Computed values

crystal & symmetry & method & average volume per atom [Å3/atom] \\
\hline
WV$_{2}$C$_{2}$ & R$\bar{3}$m, #166 & PBEsol & 10.5 \\